| compound | symmetry | system | theory | remark | result |
|---|---|---|---|---|---|
| InGaZnO4 | P2/m | interstitial O, Ga and Zn ordered in rows, charge +1, spin 1/2, about Cs symmetry, nucleus: In with 6 O at 2.09 to 2.27 Å, 2.99 Å from the atom with the most spin, mean of 2 alike | HSE | the state is in doubt | quadrupole coupling eQVzz/h of ¹¹⁵In 189 MHz; field-gradient asymmetry η 0.67; net spin on the atom (in its Voronoi cell) 0.004 electrons; net s spin on the atom (in its PAW sphere) -0.002 electrons; net p spin on the atom (in its PAW sphere) 0.001 electrons; net d spin on the atom (in its PAW sphere) 0.007 electrons |
| bixbyite In2O3 | Ia-3 | Co on In's site, charge +1, spin 1/2, on the In site with 6 O at a mean 2.18 Å, about S6 symmetry, nucleus: In with 6 O at 2.11 to 2.22 Å, 3.82 Å from the atom with the most spin, mean of 6 alike | DD-PBE0 on HSE06 geometries | - | quadrupole coupling eQVzz/h of ¹¹⁵In -146 MHz; net spin on the atom (in its Voronoi cell) 0.001 electrons |